First-principles data

Within LAK on r2SCAN geometries, an O atom (neighbours Zn at 1.97 Å (which has 4 O), Zn at 2.05 Å (4 O), In at 2.09 Å (5 O), Zn at 2.13 Å (4 O); 3.0 Å from the defect) at an O vacancy holding two H (charge 0; as two H on metals; the missing O was bonded to 1 In, 1 Ga and 1 Zn; nearest metals Ga at 1.7 Å, Zn at 1.8 Å, In at 2.7 Å, Zn at 2.8 Å and In at 3.5 Å) in low-density amorphous InGaZnO4 (5.24 g/cm³) (remark: such values missed their lab check; a learned potential made the glass; the sign means little, as η is near 1) is found to have a ¹⁷O NMR quadrupolar coupling parameter C_Q of 3.43 MHz and a quadrupolar asymmetry parameter ηQ of 0.82.
Within PBEsol, the band of the symmetric Si-Cl stretch of Cl bonded to Si (mixed with the Si-Si stretch of SiH bonded to two Cl and Si; one mode per cell) at the reacting site after the step SiH2Cl2(g) → SiHCl2* + H* (at the two atoms of one dimer (bare Si and bare Si)) on clean Si(001)-2×1 (2.4 nm² cell) (remark: the product may have lower forms) is found to have an ω_harm of 524 cm⁻¹.
The reaction O-H* + SiH2(NEt2)2 → O-SiH2(NEt2)* + HNEt2 (SiH2(NEt2)2 = bis(diethylamino)silane) at a full inhibitor layer of (dimethylamino)trimethylsilane (bound by SiMe3(NMe2) + H* → SiC3H9* + C2H7N; 0.7 per nm²) on methylated amorphous SiO2 (a model of SiOCH), with 2.8 Si-CH3 and 1.4 OH per nm² (1.45 nm² cell, gas at 10 Pa) was studied in transition-state theory on r2SCAN+rVV10 (remark: not checked against measurements; a higher saddle may lie on the way; an unconfirmed saddle; one patch of a glass that a learned potential made; the by-product is still bonded; the slab may have a lower form; with estimated vibrations), where its log10(r_net / s⁻¹) per site at 150 °C, competing reactions neglected equals -8.5, its log10(r_net / s⁻¹) per site at 250 °C, competing reactions neglected equals -7.6 and its log10(r_net / s⁻¹) per site at 350 °C, competing reactions neglected equals -6.9.
Within harmonic transition-state theory on optB88-vdW//rev-vdW-DF2, the reaction Mo(PF3)5* → Mo(PF3)4* + PF3* on Si-terminated tetragonal MoSi2(112) (remark: the same calculation in rev-vdW-DF2 missed its lab check on barriers; the surface itself rearranges) is found to have a log10 of the backward rate constant in site⁻¹ s⁻¹ at 300 °C and unit coverages of 5.7.
Substitutional chromium on the hafnium site in baddeleyite-type hafnia (charge -2, spin 2, about C1 symmetry, nucleus: O with 2 Hf at 1.97 to 2.08 Å and 1 Cr at 1.98 Å, 1.98 Å from the atom with the most spin) was studied in HSE06, where its PAW-sphere p spin population of the atom equals 0.002 electrons.
the 180° polarization domain wall on (10-10) in wurtzite-structure CuBr (IDB* zigzag inversion domain boundary, -3% biaxial strain perpendicular to the c axis) was studied in r2SCAN+rVV10 (remark: not checked against measurements; small changes of the gap are unreliable), where its calculated E_gap (of a single domain, on the supercell's k-mesh) equals 0.95 eV, its calculated E_gap (with the walls, on the supercell's k-mesh) equals 0.91 eV, its valence band maximum relative to that of a single domain equals -0.04 eV and its conduction band edge relative to a single domain's equals -0.08 eV.
An O atom (bonded to 1 Ga and 2 Zn; 3.76 Å from the defect) at an O vacancy (charge 0; the missing O was bonded to 1 Ga and 2 Zn; nearest metals Ga at 1.4 Å, Zn at 1.6 Å, Zn at 2.2 Å, Ga at 3.1 Å and Ga at 3.5 Å) in amorphous Ga-Zn oxide (Ga:Zn = 1:1) was studied in r2SCAN (remark: not checked against measurements; a learned potential made the glass; with the core hole its sign may differ), where its initial-state ΔBE(O 1s) vs. the O mean in the defect-free film equals -0.43 eV and its ΔEB(O 1s, initial state) with respect to the same site in the defect-free cell equals -0.10 eV.
gaseous WMe⁻ (quintet, anion of: methyltungsten) was studied in ωB97X-D3(BJ), where its zero-point energy correction equals 0.898 eV, its smallest harmonic wavenumber equals 479 cm⁻¹ and its highest harmonic frequency equals 3012 cm⁻¹.
the reaction Ru(Me-amd)2(CO)2* → Ru(CH3NC(CH3)NCH2)(Me-amd)(CO)2* + H* on Ru(0001) (Me-amd: N,N'-dimethylacetamidinate) was studied in harmonic transition-state theory on rev-vdW-DF2 (remark: this method missed its lab check on barriers), where its log10(kf/s⁻¹) at 200 °C equals 8.1, its log10(kf/s⁻¹) at 300 °C equals 9.1, its log10(kf/s⁻¹) at 400 °C equals 9.8, its log10 of the backward rate constant in site⁻¹ s⁻¹ at 300 °C and unit coverages equals -4.0 and its common logarithm of the reaction probability per molecule striking the surface from the gas at 300 °C equals 0.0.
Within r2SCAN+rVV10, one Co atom on defect-free freestanding single-layer 1T-SnS2 (at the site where it adsorbs) is found to have a M_tot of 1 μ_B.
an isolated pair of neutral Ru and Ir atoms (lowest electronic state found, relative to the separate atoms) was studied in scalar-relativistic PBE0 (remark: not checked against measurements; lacks spin-orbit coupling, which matters here), where its interaction energy ΔE_int at 1.8 Å equals -0.002 eV and its interaction energy ΔE_int at 2 Å equals -2.396 eV.
V_O near the orthorhombic Hf0.5Zr0.5O2(100)/amorphous SiO2 interface (interface 2, 3.0 Å deep in orthorhombic Hf0.5Zr0.5O2, 2 bonds to Hf and 1 to Zr) was studied in HSE06 (remark: one site in one model; not converged with the cell's size; this method missed its lab check), where its thermodynamic transition level (+1/0) with respect to the valence band maximum of orthorhombic Hf0.5Zr0.5O2 equals 4.59 eV, its transition level below conduction band of orthorhombic Hf0.5Zr0.5O2 (+1/0) equals 0.98 eV, its thermodynamic transition level ε(+1/0) relative to the valence band maximum of amorphous SiO2 equals 5.00 eV and its trap depth below the conduction band of amorphous SiO2, +1/0 transition equals 2.47 eV.
Within r2SCAN+rVV10, one Ta atom on free-standing monolayer 1T-HfS2 with two S vacancies, one in each face and as close as they can be (where it lands) (remark: this method missed its lab check) is found to have a perpendicular distance from the mid-plane of the sheet of 1.77 Å.
Within r2SCAN, an O atom (neighbours Zn at 2.00 Å (which has 5 O), In at 2.11 Å (5 O), In at 2.12 Å (5 O), Ga at 2.15 Å (4 O); 2.66 Å from the defect) at an O vacancy holding one H (charge +1; as H on metal; the missing O was bonded to 2 In and 1 Ga; nearest metals Ga at 1.7 Å, In at 2.2 Å, In at 2.3 Å, Zn at 2.7 Å and Zn at 3.5 Å) in In-Ga-Zn oxide (amorphous, 4:2:3 metal atomic ratio) (remark: such values missed their lab check; a learned potential made the glass) is found to have a ¹⁷O NMR quadrupolar coupling parameter C_Q of -2.81 MHz and a quadrupolar asymmetry parameter ηQ of 0.70.
the gas-phase dissociative ionization e⁻ + MoO2Cl(NMe2) → MoO2Cl⁺ + NMe2 + 2 e⁻ was studied in ωB97M-V//ωB97X-D3(BJ) (remark: not checked against measurements), where its thermodynamic threshold energy at 0 K equals 12.98 eV.
the Si(CH3)3(OCH3) + Si(NH2)4 → Si(CH3)3(NH2) + Si(NH2)3(OCH3) transition state (gas phase) (singlet path; second reactant: a molecular model of an amino group; surface modeled: silicon nitride) was studied in ωB97X-D3(BJ), where its distance between the Si and O atoms of the bond being broken equals 1.86 Å, its Mayer bond order of the breaking Si–O bond equals 0.64, its distance between the Si and N atoms of the bond being broken equals 1.84 Å, its Mayer bond order of the breaking Si–N bond equals 0.79, its length of the forming Si–N bond equals 1.98 Å and its Mayer bond order of the forming Si-N bond equals 0.69.
an isolated system of one neutral indium atom and one neutral lanthanum atom (lowest state found, E(AB) − E(A) − E(B)) was studied in scalar-relativistic Hartree-Fock (remark: not checked against measurements), where its interaction energy ΔE_int at 2.4 Å equals 1.803 eV, its interaction energy ΔE_int at 2.6 Å equals 0.369 eV and its interaction energy ΔE_int at 2.8 Å equals -0.310 eV.
Within HSE06 ΔSCF on r2SCAN geometries, tungsten in an interstitial position in zinc-blende gallium(III) arsenide in F-43m (charge 0, atom: Ga with 4 As at 2.41 to 2.50 Å and 1 W at 2.56 Å, 2.6 Å from the defect) (remark: such values missed their lab check, which had only other elements; one k-point can split like atoms by about 0.3 eV) is found to have a ΔEB(Ga 2p) relative to the perfect crystal of -0.19 eV.
an isolated pair of neutral P and Nb atoms (lowest electronic state found, head-on collision, by centre-of-mass energy) was studied in scalar-relativistic Hartree-Fock (remark: not checked against measurements), where its distance of closest approach at 1 eV equals 1.883 Å, its distance of closest approach at 3 eV equals 1.770 Å, its distance of closest approach at 10 eV equals 1.558 Å, its distance of closest approach at 30 eV equals 1.310 Å, its distance of closest approach at 100 eV equals 1.034 Å and its distance of closest approach at 300 eV equals 0.776 Å.
Within r2SCAN ΔSCF on r2SCAN+rVV10 geometries, a C atom (bonded to 3 H and N; one of 8 alike) of intact adsorbed Ti(NMe2)4 on amorphous Si3N4 with 4.3 NH2 and 4.3 NH per nm² (coverage 0.86 per nm²) (remark: its lab check passed, but had no case like this; one small patch, and a learned potential made the glass; the surface is metastable, as it has a lower form; partly dissociated, with a bond stretched by over 18%; a bond of the surface opens) is found to have an EB(C 1s) (adsorbate-free surface E_vac = 0, calibrated to one experimental line) of 290.01 eV.
Within transition-state theory on r2SCAN+rVV10 (no better than guessing on published processes), the initial uptake of RuO4 with no inhibitor on bare Ru(0001) versus hydroxylated wurtzite ZnO(0001), with 5.6 bridging OH per nm² (10 Pa precursor partial pressure) (remark: this method missed its lab check on sticking probabilities; first steps on ideal surfaces, not a film's selectivity; the limits are for a further step that takes 1 s or no time; this approach missed its lab check on selectivity; uptake on Ru(0001) may be too high; uptake on ZnO is rough) is found to have a lower limit of log10 r_uptake(Ru(0001)) − log10 r_uptake(ZnO) at 150 °C of 0.0, a lower limit of log10 r_uptake(Ru(0001)) − log10 r_uptake(ZnO) at 250 °C of 0.0, a lower limit of log10 r_uptake(Ru(0001)) − log10 r_uptake(ZnO) at 350 °C of 0.0, an upper limit of the common logarithm of the uptake rate on Ru(0001) divided by that on ZnO, 150 °C of 4.1, an upper limit of the common logarithm of the uptake rate on Ru(0001) divided by that on ZnO, 250 °C of 6.5 and an upper limit of the common logarithm of the uptake rate on Ru(0001) divided by that on ZnO, 350 °C of 8.1.
Within rev-vdW-DF2, Ir(cod)Cp adsorbed on Ir(211) (cod: 1,5-cyclooctadiene) (remark: this method missed its lab check on binding energies) is found to have a ΔG_ads (harmonic approximation, 200 °C, 10 Pa) of -0.76 eV, a ΔG_ads (harmonic approximation, 300 °C, 10 Pa) of -0.47 eV and a ΔG_ads (harmonic approximation, 400 °C, 10 Pa) of -0.18 eV.
Within r2SCAN, P at the Rh/α-Al2O3 coincidence phase boundary, (111) plane of Rh against the Al-terminated (0001) plane of α-Al2O3 (Rh replaced by a solute atom 3.2 Å from the interface, coverage one solute per 0.75 nm², 3 and 1 surface cells matched, relative rotation 30°, Al2O3 strained -2.2% and -2.2%) (remark: not checked against measurements; an idealized interface, with no sites tried inside the Al2O3; the cell's two interfaces act on each other across the thin layer; the host has moments that may be an artifact) is found to have a segregation energy from substitutional solution in bulk rhodium (negative when the solute is bound) of -0.33 eV.
Within optB88-vdW//rev-vdW-DF2, adsorbed SiHN(C(CH3)(NCH3))(CH3) on the (111) surface of rhodium (remark: the same calculation in rev-vdW-DF2 missed its lab check; some starts fell apart, so it may be short-lived) is found to have a formation energy w.r.t. CH4(g) + NH3(g) + SiH4(g) + H2(g) of 1.21 eV.
Within ωB97M-V//r2SCAN+rVV10, the reaction In(HCOO)3* → In vacancy + In(HCOO)3(g) at a top In atom (originally bonded to 3 O and 3 F) on fluorinated bixbyite In2O3(111), with 3.4 F per nm² (1.78 nm² cell) (remark: not checked against measurements; a state may be metastable) is found to have a desorption energy of the etching product of 5.47 eV.
The band of the antisymmetric N-H stretch of weakly hydrogen-bonded NH2 bonded to Al (6 modes per cell) on (10-10) face of AlN whose topmost Al atoms each carry one NH2 and whose topmost N atoms each carry one H (supercell cross-section 0.9 nm²) was studied in PBEsol, where its average length of the stretching bonds equals 1.024 Å.
Within ωB97X-D3(BJ), gaseous Si(NCO)⁻ (triplet, anion of: (isocyanato)silicon) is found to have a zero-point energy correction of 0.347 eV, a smallest harmonic wavenumber of 98 cm⁻¹ and a highest harmonic frequency of 2339 cm⁻¹.
An O atom (bonded to 3 Ga and 1 Zn at 1.92 to 2.21 Å) in amorphous In-Ga-Zn oxide (In:Ga:Zn = 1:2:1) (defect-free, quenched sample 1) was studied in r2SCAN (remark: such values missed their lab check; a learned potential made the glass), where its ¹⁷O NMR quadrupolar coupling parameter C_Q equals 3.75 MHz and its quadrupolar asymmetry parameter ηQ equals 0.24.
the Al(CH3)Br2 adsorbate on Mo(111) was studied in RPBE//rev-vdW-DF2 (remark: the same calculation in rev-vdW-DF2 missed its lab check), where its E_ads (negative if bound) equals -2.57 eV and its E_form using solid Al and HBr, CH4 and H2 gases as references equals -4.00 eV.
Within HSE06 (relaxed in HSE06), amorphous indium gallium oxide (In:Ga = 1:5 in atomic ratio) with interstitial oxygen (site geometry at q = 0: peroxide, O(1)–Ga 2.00, 2.02 Å, O(2)–Ga 1.86 Å, O(2)–In 2.52 Å) (remark: a learned potential made the glass; not checked against measurements, and a related check on crystals missed; one site in one model) is found to have an E_CBM - E(-/0) of 0.74 eV, an E_CBM - E(2-/-) of 1.76 eV, an E(2-/0) - E_VBM of 2.01 eV, an E(-/0) - E_VBM of 2.52 eV and an E(2-/-) - E_VBM of 1.50 eV.
Substitutional nitrogen on the oxygen site in beta-gallium(III) oxide (O site, CN = 3 (Ga), d_avg = 1.91 Å, M = 1 μB (q = +4), 0 μB (q = +3)) was studied in HISS (remark: it has rearranged away from the named sites; the same atoms are lower as another defect; one charge is never the lowest (negative U); the spin is unsure; such values missed their lab check), where its Eem^vert (e⁻ capture, initial q = +4) equals 1.86 eV.
Within LAK + Landauer transport, Ni on the Al site at the Σ3 (111)[1-10] symmetric tilt grain boundary of CsCl-type NiAl (7.04 solute atoms/nm²) (remark: the same calculation in r2SCAN missed its lab check on pure metals' clean boundaries; may not be converged) is found to have an excess specific resistance relative to the clean boundary of 0.592 fΩ m², an areal resistance of 1.31 fΩ m², a mean electron reflection probability of 58.5 % and a Landauer conductance divided by cross-sectional area of 0.4469 ×10¹⁵ S/m².